MoCrO6 (Pm)
functional: LDA+U
remark: doubtful: it relaxed to a cell whose proportions differ from the given one's by over 8%
average volume per atom: 13.8 Å3/atom